Computed values

Q: What does RPBE on rescaled rev-vdW-DF2 geometries give for Si-terminated C49-TiSi2(021) with one Ti atom 4.5 Å below the surface replaced by Mo (a shortest, c intermediate, b longest axis) (remark: the same calculation in rev-vdW-DF2 missed its lab check on pure metals; the real surface would probably be partly covered by its own adatoms)?
A: The substitutional energy of Mo at the Ti site (μ_Mo and μ_Ti from the pure solids) is 0.94 eV.

Q: What does r2SCAN give for K on Hf's site in amorphous Hf41Si11N48 (mean over sites) (remark: not checked against measurements; a learned potential made the glass)?
A: The energy of substitution with K and Hf chemical potentials taken from the bulk elements is 3.34 eV.